binary-encounter-Bethe (BEB) theory on G0W0 levels//ωB97X-D3(BJ) predicts that gaseous La(SiH3)Cl2 (name: dichloro(silyl)lanthanum) (remark: not checked against measurements) has a Maxwellian-averaged ionization rate coefficient at an electron temperature of 2 eV of 8.2e-16 m³/s, a Maxwellian-averaged ionization rate coefficient at an electron temperature of 3 eV of 5.9e-15 m³/s, a Maxwellian-averaged ionization rate coefficient at an electron temperature of 5 eV of 3.4e-14 m³/s and a Maxwellian-averaged ionization rate coefficient at an electron temperature of 10 eV of 1.5e-13 m³/s.
binary-encounter-Bethe (BEB) theory on G0W0 levels//ωB97X-D3(BJ) predicts that gaseous CH2FI (name: fluoroiodomethane) (remark: not checked against measurements) has a Maxwellian-averaged ionization rate coefficient at an electron temperature of 2 eV of 3.4e-16 m³/s, a Maxwellian-averaged ionization rate coefficient at an electron temperature of 3 eV of 2.5e-15 m³/s, a Maxwellian-averaged ionization rate coefficient at an electron temperature of 5 eV of 1.5e-14 m³/s and a Maxwellian-averaged ionization rate coefficient at an electron temperature of 10 eV of 6.8e-14 m³/s.
binary-encounter-Bethe (BEB) theory on G0W0 levels//ωB97X-D3(BJ) predicts that gaseous AlH2(OH) (name: dihydrido(hydroxo)aluminium) (remark: not checked against measurements) has a Maxwellian-averaged ionization rate coefficient at an electron temperature of 2 eV of 1e-16 m³/s, a Maxwellian-averaged ionization rate coefficient at an electron temperature of 3 eV of 1e-15 m³/s, a Maxwellian-averaged ionization rate coefficient at an electron temperature of 5 eV of 7.4e-15 m³/s and a Maxwellian-averaged ionization rate coefficient at an electron temperature of 10 eV of 4e-14 m³/s.
binary-encounter-Bethe (BEB) theory on G0W0 levels//ωB97X-D3(BJ) predicts that gaseous NiMe2 (name: dimethylnickel) (remark: not checked against measurements; a ground state's spin is unsure) has a Maxwellian-averaged ionization rate coefficient at an electron temperature of 2 eV of 2.8e-16 m³/s, a Maxwellian-averaged ionization rate coefficient at an electron temperature of 3 eV of 2.1e-15 m³/s, a Maxwellian-averaged ionization rate coefficient at an electron temperature of 5 eV of 1.3e-14 m³/s and a Maxwellian-averaged ionization rate coefficient at an electron temperature of 10 eV of 6.5e-14 m³/s.
binary-encounter-Bethe (BEB) theory on Hartree-Fock orbitals with an ωB97M-V threshold predicts that gaseous Hf(iPr)(NMe2)3 (name: tris(dimethylamido)(isopropyl)hafnium) (remark: not checked against measurements) has a Maxwellian-averaged ionization rate coefficient at an electron temperature of 2 eV of 1.2e-15 m³/s, a Maxwellian-averaged ionization rate coefficient at an electron temperature of 3 eV of 7.9e-15 m³/s, a Maxwellian-averaged ionization rate coefficient at an electron temperature of 5 eV of 4.8e-14 m³/s and a Maxwellian-averaged ionization rate coefficient at an electron temperature of 10 eV of 2.4e-13 m³/s.
binary-encounter-Bethe (BEB) theory on G0W0 levels//ωB97X-D3(BJ) gives gaseous RuCl3Br (name: bromotrichlororuthenium) (remark: not checked against measurements; a ground state's spin is unsure) a Maxwellian-averaged ionization rate coefficient at an electron temperature of 2 eV of 4.7e-16 m³/s, a Maxwellian-averaged ionization rate coefficient at an electron temperature of 3 eV of 4.2e-15 m³/s, a Maxwellian-averaged ionization rate coefficient at an electron temperature of 5 eV of 2.8e-14 m³/s and a Maxwellian-averaged ionization rate coefficient at an electron temperature of 10 eV of 1.4e-13 m³/s.
binary-encounter-Bethe (BEB) theory on G0W0 levels//ωB97X-D3(BJ) predicts that gaseous HfCl3(SMe) (name: trichloro(methanethiolato)hafnium) (remark: not checked against measurements) has a Maxwellian-averaged ionization rate coefficient at an electron temperature of 2 eV of 4.5e-16 m³/s, a Maxwellian-averaged ionization rate coefficient at an electron temperature of 3 eV of 4.2e-15 m³/s, a Maxwellian-averaged ionization rate coefficient at an electron temperature of 5 eV of 2.9e-14 m³/s and a Maxwellian-averaged ionization rate coefficient at an electron temperature of 10 eV of 1.5e-13 m³/s.
binary-encounter-Bethe (BEB) theory on G0W0 levels//ωB97X-D3(BJ) predicts that gaseous BMe2(CH2Ph) (name: (benzyl)dimethylborane) (remark: not checked against measurements) has a Maxwellian-averaged ionization rate coefficient at an electron temperature of 2 eV of 7.8e-16 m³/s, a Maxwellian-averaged ionization rate coefficient at an electron temperature of 3 eV of 5.8e-15 m³/s, a Maxwellian-averaged ionization rate coefficient at an electron temperature of 5 eV of 3.6e-14 m³/s and a Maxwellian-averaged ionization rate coefficient at an electron temperature of 10 eV of 1.8e-13 m³/s.
binary-encounter-Bethe (BEB) theory on Hartree-Fock orbitals with an ωB97M-V threshold predicts that gaseous ZrCl3(NiPr2) (name: trichloro(diisopropylamido)zirconium) (remark: not checked against measurements) has a Maxwellian-averaged ionization rate coefficient at an electron temperature of 2 eV of 4.6e-16 m³/s, a Maxwellian-averaged ionization rate coefficient at an electron temperature of 3 eV of 4.3e-15 m³/s, a Maxwellian-averaged ionization rate coefficient at an electron temperature of 5 eV of 3.3e-14 m³/s and a Maxwellian-averaged ionization rate coefficient at an electron temperature of 10 eV of 1.9e-13 m³/s.
binary-encounter-Bethe (BEB) theory on G0W0 levels//ωB97X-D3(BJ) predicts that gaseous Mg(iPr-amd) (name: (N,N'-diisopropylacetamidinato)magnesium) (remark: not checked against measurements) has a Maxwellian-averaged ionization rate coefficient at an electron temperature of 2 eV of 2.4e-15 m³/s, a Maxwellian-averaged ionization rate coefficient at an electron temperature of 3 eV of 1.2e-14 m³/s, a Maxwellian-averaged ionization rate coefficient at an electron temperature of 5 eV of 5.5e-14 m³/s and a Maxwellian-averaged ionization rate coefficient at an electron temperature of 10 eV of 2.4e-13 m³/s.
binary-encounter-Bethe (BEB) theory on Hartree-Fock orbitals with an ωB97M-V threshold gives gaseous SO2Cl2 (name: sulfuryl chloride) (remark: not checked against measurements) a Maxwellian-averaged ionization rate coefficient at an electron temperature of 2 eV of 6.2e-17 m³/s and a Maxwellian-averaged ionization rate coefficient at an electron temperature of 3 eV of 8.2e-16 m³/s.
binary-encounter-Bethe (BEB) theory on G0W0 levels//ωB97X-D3(BJ) gives gaseous nPrSH (name: 1-propanethiol) (remark: not checked against measurements) a Maxwellian-averaged ionization rate coefficient at an electron temperature of 2 eV of 3.6e-16 m³/s, a Maxwellian-averaged ionization rate coefficient at an electron temperature of 3 eV of 2.8e-15 m³/s, a Maxwellian-averaged ionization rate coefficient at an electron temperature of 5 eV of 1.8e-14 m³/s and a Maxwellian-averaged ionization rate coefficient at an electron temperature of 10 eV of 9.4e-14 m³/s.
binary-encounter-Bethe (BEB) theory on G0W0 levels//ωB97X-D3(BJ) predicts that gaseous SiMe2(OSiMe3)2 (name: octamethyltrisiloxane) (remark: not checked against measurements) has a Maxwellian-averaged ionization rate coefficient at an electron temperature of 2 eV of 6.4e-16 m³/s, a Maxwellian-averaged ionization rate coefficient at an electron temperature of 3 eV of 6.2e-15 m³/s, a Maxwellian-averaged ionization rate coefficient at an electron temperature of 5 eV of 4.6e-14 m³/s and a Maxwellian-averaged ionization rate coefficient at an electron temperature of 10 eV of 2.6e-13 m³/s.
binary-encounter-Bethe (BEB) theory on Hartree-Fock orbitals with an ωB97M-V threshold gives gaseous SeMe(NiPr2) (name: (diisopropylamido)(methyl)selenium) (remark: not checked against measurements) a Maxwellian-averaged ionization rate coefficient at an electron temperature of 2 eV of 9.6e-16 m³/s, a Maxwellian-averaged ionization rate coefficient at an electron temperature of 3 eV of 6.2e-15 m³/s, a Maxwellian-averaged ionization rate coefficient at an electron temperature of 5 eV of 3.6e-14 m³/s and a Maxwellian-averaged ionization rate coefficient at an electron temperature of 10 eV of 1.8e-13 m³/s.
binary-encounter-Bethe (BEB) theory on G0W0 levels//ωB97X-D3(BJ) predicts that gaseous InH(OMe) (name: hydrido(methoxo)indium) (remark: not checked against measurements) has a Maxwellian-averaged ionization rate coefficient at an electron temperature of 2 eV of 4.5e-16 m³/s, a Maxwellian-averaged ionization rate coefficient at an electron temperature of 3 eV of 2.9e-15 m³/s, a Maxwellian-averaged ionization rate coefficient at an electron temperature of 5 eV of 1.6e-14 m³/s and a Maxwellian-averaged ionization rate coefficient at an electron temperature of 10 eV of 7.3e-14 m³/s.
binary-encounter-Bethe (BEB) theory on G0W0 levels//ωB97X-D3(BJ) gives gaseous NbO(OMe) (name: methoxooxoniobium) (remark: not checked against measurements) a Maxwellian-averaged ionization rate coefficient at an electron temperature of 2 eV of 8.1e-16 m³/s, a Maxwellian-averaged ionization rate coefficient at an electron temperature of 3 eV of 4.5e-15 m³/s, a Maxwellian-averaged ionization rate coefficient at an electron temperature of 5 eV of 2.2e-14 m³/s and a Maxwellian-averaged ionization rate coefficient at an electron temperature of 10 eV of 9.5e-14 m³/s.